First-principles data

| Formula | Symmetry | System | Functional | Remark | Result |
|---|---|---|---|---|---|
| amorphous HfO2 with 6.7 F atoms/nm² | - | surface Hf atom (bonded to 7 O, and to F of the adsorbate; 4.5 Å below the adsorbate-free surface's top heavy atom) beside reacted ClF3 (split into ClF2 (on Hf) and F (on Hf)), adsorbate coverage of 0.84 per nm² | PBEsol ΔSCF on r2SCAN+rVV10 geometries | its lab check passed, but had no case like this; one small patch, and a learned potential made the glass; the surface is metastable, as it has a lower form; its calibration, in a metal, may not carry over; other products may be lower; less sure for a transition metal in a compound | core-level Hf 4f7/2 binding energy (from the vacuum level of the adsorbate-free surface, calibrated to one measured line) 21.65 eV |
| AlBr2I on Al-terminated ZrAl3(110) with the ZrAl₃-type (D0₂₃) structure | - | - | optB88-vdW//rev-vdW-DF2 | the same calculation in rev-vdW-DF2 missed its lab check | adsorption energy (negative if bound) -2.43 eV; formation energy (against Al(s), HBr(g), HI(g) and H2(g)) -5.59 eV |
| adsorbed SiH2I2 on Si-terminated CoSi2(111) carrying 6.3 pre-adsorbed I per nm² | - | lateral cell area: 1.12 nm² | rev-vdW-DF2 | the layer has a lower arrangement that the search missed | I-Si bond length within the adsorbate 2.46 Å; Si-H bond length within the adsorbate 1.49 Å |
| lone Zn adatom at a square-microfaceted A step on Hf(0001) | - | - | transition-state theory on PBEsol | the same calculation in r2SCAN+rVV10 missed its lab check on barriers; the prefactor is assumed, and may be tenfold off | rate per path of descending the step by exchange (25 °C) 3.4 s⁻¹; rate per path of descending the step by exchange (100 °C) 810 s⁻¹; rate per path of descending the step by exchange (250 °C) 410000 s⁻¹; rate per path of descending the step by exchange (400 °C) 1.3e+07 s⁻¹ |
| aqueous cleavage of the Al-O bond of [Al(OH)3-OSi(OH)3]⁻ (a cluster model of a silicate of Al) by water | - | extra explicit H2O: 3, medium: pure water, reaction: hydrolysis | r2SCAN-D4/SMD//B3LYP-D4 | this method missed its lab check; includes the metal's uptake of water; the metal may hold too few waters; forms with a further bridge, which can be much lower, were left out | Gibbs energy of the transition state relative to the separated reactants (Al-O breaks, 25 °C) 46.5 kJ/mol |
| MgZn7Se8 | F-43m | Al interstitial defect, chemically ordered alloy | DD-RSH-CAM | a lower state may be missing; the guest may have taken a host atom's site; this method missed its lab check | transition level above valence band (+3/+1) 2.18 eV; transition level below conduction band (+3/+1) 1.03 eV |
| single Os adatom on the Pt(111) surface | - | - | transition-state theory on r2SCAN+rVV10 | this method missed its lab check on barriers | rate per path of hopping in the easiest direction (25 °C) 2.6e+06 s⁻¹; rate per path of hopping in the easiest direction (100 °C) 4.3e+07 s⁻¹; rate per path of hopping in the easiest direction (250 °C) 1.1e+09 s⁻¹; rate per path of hopping in the easiest direction (400 °C) 6.3e+09 s⁻¹ |
| cadmium-doped wurtzite ZnO (8.33% of cation sites) | - | -2% biaxially strained (0001) film, disorder represented by a single Zn44Cd4O48 SQS, concerted polarization flip through the flat-layered hexagonal structure | r2SCAN+rVV10 | this method missed its lab check; real films switch at far lower fields | intrinsic coercive field from the path's steepest slope (forward) 40.2 MV/cm; intrinsic coercive field from the path's steepest slope (backward) 41.6 MV/cm |
| amorphous In-Ga-Zn oxide (In:Ga:Zn = 2:3:1) | - | Ga atom (bonded to 4 O; 2.71 Å from the defect) at interstitial H (charge -1; as a hydroxyl; nearest metals Ga at 2.3 Å, Ga at 2.3 Å, Ga at 2.7 Å, In at 2.8 Å and In at 2.9 Å) | LAK on r2SCAN geometries | such values missed their lab check; a learned potential made the glass; metals trap two of the electrons, and in HSE06 such forms are almost never as stable as charge +1; the sign means little, as η is near 1 | quadrupole coupling C_Q of ⁷¹Ga 12.4 MHz |
| amorphous ternary oxide containing indium and zinc in a mole ratio of 2 to 1 | - | O atom (neighbours In at 2.12 Å (which has 5 O), In at 2.13 Å (5 O), In at 2.18 Å (5 O)), quenched, defect-free, sample ID 5 | DFT-r2SCAN | not checked against measurements; a learned potential made the glass | initial-state O 1s binding-energy shift (relative to its element's mean in the defect-free film) 0.21 eV |
| C | Fd-3m | Al on C's site next to Mg on C's site, charge 0, spin 1/2, about Cs symmetry, nucleus: C with 4 C at 1.50 to 1.56 Å, 1.5 Å from the atom with the most spin, mean of 2 alike | DD-PBE0 on HSE06 geometries | - | isotropic ¹³C hyperfine coupling a -5.18 MHz; axial ¹³C hyperfine coupling b (A∥ = a + 2b) 1.49 MHz; net spin on the atom (in its Voronoi cell) 0.004 electrons |
| protolytic cleavage of a ligand from AlCl3 by CH3C(O)OH yielding Al(CH3C(O)O)Cl2 and HCl in the gas phase | - | - | ωB97X-D3(BJ) | - | activation entropy at 298 K and 1 bar (from separated reactants, singlet path) -158.9 J/(mol K); zero-point contribution to the activation enthalpy (from separated reactants, singlet path) -6.5 kJ/mol |